Crystal, Space group, System, Functional, Result
Co0.75Zn0.25Pt, P4/mmm, random alloy, r²SCAN, ΔH_mix 22.1 meV atom⁻¹; mixing enthalpy interaction parameter 0.236 eV per shared site; net spin magnetic moment per atom 0.93 μB per atom; ρ 15.55 g/cm³; (V − V_Vegard)/V_Vegard 0.6 %
Sr3Al2SnSi, #71, configurationally random alloy, r²SCAN, ΔH_mix 7.8 meV atom⁻¹; mixing enthalpy interaction parameter 0.110 eV per shared site; ρ 3.67 g/cm³; (V − V_Vegard)/V_Vegard 0.1 %
Ni0.5Fe0.5WO4, #13, configurationally random alloy, r2SCAN+U, ΔH_mix 1.4 meV atom⁻¹; mixing enthalpy interaction parameter 0.035 eV per shared site; net spin magnetic moment per atom 0.00 μB per atom; ρ 7.69 g/cm³; (V − V_Vegard)/V_Vegard -0.2 %
Pb0.5Ti0.5O2, #136, configurationally random alloy, r²SCAN, ΔH_mix 48.7 meV atom⁻¹; mixing enthalpy interaction parameter 0.584 eV per shared site; ρ 7.21 g/cm³; (V − V_Vegard)/V_Vegard 0.7 %